LDA run on TaNb2N3 (Pmn2_1, No. 31) finished: D(E) averaged from about 0.4 eV below to about 0.4 eV above EF = 0.112 states/eV per atom
PBE run on Ti2NbVS8 (Pmmm, No. 47), +3% shear strain between [010] and [100] finished: D(E) averaged from about 0.4 eV below to about 0.4 eV above EF = 0.474 states/eV per atom, spin polarisation near the Fermi level = 31.14 %, largest single-site spin moment (m_max) = 0.849 μB, energy difference ΔE with respect to the unstrained lattice = 2.747 meV atom⁻¹, shearing stress = 1.502 GPa
r2SCAN run on Sc8P3I3 (C2/m, No. 12), -1.5% uniaxial strain along [001] finished: D(E) averaged from about 0.4 eV below to about 0.4 eV above EF = 0.690 states/eV per atom, energy difference ΔE with respect to the unstrained lattice = 1.051 meV atom⁻¹, applied uniaxial stress (σ > 0 for tension) = -0.958 GPa
r2SCAN run on W3MoGeSi7 (Cm, No. 8), +2.4% biaxial strain in the (001) plane finished: D(E) averaged from about 0.4 eV below to about 0.4 eV above EF = 0.121 states/eV per atom, average of the two in-plane principal stresses (tension taken as positive) = 11.37 GPa
PBE run on RuCo11 (Pmm2, No. 25), -3% biaxial strain in the (001) plane finished: D(E) averaged from about 0.4 eV below to about 0.4 eV above EF = 1.093 states/eV per atom, spin polarisation near the Fermi level = -29.45 %, largest single-site spin moment (m_max) = 1.678 μB, average of the two in-plane principal stresses (tension taken as positive) = -13.33 GPa
rev-vdW-DF2 run on CrVAs2Cl2 (P-6m2, No. 187), -0.5% uniaxial strain along [11-20] (remark: doubtful) finished: D(E) averaged from about 0.4 eV below to about 0.4 eV above EF = 0.624 states/eV per atom, energy difference ΔE with respect to the unstrained lattice = -0.395 meV atom⁻¹, applied uniaxial stress (σ > 0 for tension) = -0.175 GPa
r2SCAN run on SrEu (Cmmm, No. 65), +3% shear strain between [010] and [001] finished: D(E) averaged from about 0.4 eV below to about 0.4 eV above EF = 1.481 states/eV per atom, largest single-site spin moment (m_max) = 7.296 μB
optB86b-vdW run on Mo3ReS4Te4 (Pm, No. 6), +2.4% biaxial strain in the (001) plane finished: D(E) averaged from about 0.4 eV below to about 0.4 eV above EF = 0.398 states/eV per atom
PBEsol run on titanium(III) oxide (P-31c, No. 163) finished: D(E) averaged from about 0.4 eV below to about 0.4 eV above EF = 0.660 states/eV per atom, spin polarisation near the Fermi level = 1.47 %, largest single-site spin moment (m_max) = 0.046 μB
LDA run on Ti3Ru5RhAl3 (P4mm, No. 99) finished: D(E) averaged from about 0.4 eV below to about 0.4 eV above EF = 0.452 states/eV per atom
r2SCAN run on ordered Y5Ge1.5Si1.5 (P-62m, No. 189), -2.25% uniaxial strain along [0001] (remark: doubtful: the average over energy may be far from the value at the Fermi level itself, and can even change the other way) finished: D(E) averaged from about 0.4 eV below to about 0.4 eV above EF = 0.546 states/eV per atom
PBEsol run on ordered Ta0.5Nb0.5Si2 (P2, No. 3) finished: D(E) averaged from about 0.4 eV below to about 0.4 eV above EF = 0.307 states/eV per atom
r2SCAN run on Ti2RuNiSi2 (P21/m) finished: D(E) averaged from about 0.4 eV below to about 0.4 eV above EF = 0.620 states/eV per atom
SCAN run on CsHfF3 (Pm-3m, No. 221) finished: D(E) averaged from about 0.4 eV below to about 0.4 eV above EF = 0.817 states/eV per atom
LDA run on CsBiRe2O8 (P-3m1, No. 164) finished: D(E) averaged from about 0.4 eV below to about 0.4 eV above EF = 0.446 states/eV per atom
PBE run on PdCo (R-3m, No. 166) (remark: not the ground state) finished: D(E) averaged from about 0.4 eV below to about 0.4 eV above EF = 1.567 states/eV per atom, largest single-site spin moment (m_max) = 1.995 μB [experiment: PdCo (phase not stated): ordered moment 1.97 μB (for Co, neutron diffraction)]
PBE run on IrCoCu4Al6 (P2/m), at 12 GPa finished: D(E) averaged from about 0.4 eV below to about 0.4 eV above EF = 0.330 states/eV per atom
PBE run on HfW3Mo2N6 (P-3m1, No. 164), at 8 GPa finished: D(E) averaged from about 0.4 eV below to about 0.4 eV above EF = 0.381 states/eV per atom
PBEsol run on Sr2CuTl2O6 (Cmce, No. 64), -0.8% uniaxial strain along [010] finished: D(E) averaged from about 0.4 eV below to about 0.4 eV above EF = 0.140 states/eV per atom, energy difference ΔE with respect to the unstrained lattice = 0.323 meV atom⁻¹, applied uniaxial stress (σ > 0 for tension) = -0.768 GPa
PBE run on HfGe2NbO8 (C222, No. 21), -2.4% uniaxial strain along [010] finished: D(E) averaged from about 0.4 eV below to about 0.4 eV above EF = 0.248 states/eV per atom, energy difference ΔE with respect to the unstrained lattice = 2.766 meV atom⁻¹, applied uniaxial stress (σ > 0 for tension) = -2.686 GPa
LDA run on HfZrCN (Cm, No. 8), -1.6% uniaxial strain along [100] finished: D(E) averaged from about 0.4 eV below to about 0.4 eV above EF = 0.230 states/eV per atom, energy difference ΔE with respect to the unstrained lattice = 4.311 meV atom⁻¹, applied uniaxial stress (σ > 0 for tension) = -7.010 GPa
r2SCAN+rVV10 run on TaPBr (P-3m1, No. 164) finished: D(E) averaged from about 0.4 eV below to about 0.4 eV above EF = 0.410 states/eV per atom
PBE run on SrMn3V4O12 (Im-3, No. 204) finished: D(E) averaged from about 0.4 eV below to about 0.4 eV above EF = 0.420 states/eV per atom, spin polarisation near the Fermi level = 82.80 %, largest single-site spin moment (m_max) = 3.952 μB
PBEsol run on SnFeGe (Ima2, No. 46), spins alternating (001) planes finished: D(E) averaged from about 0.4 eV below to about 0.4 eV above EF = 0.428 states/eV per atom, largest single-site spin moment (m_max) = 1.695 μB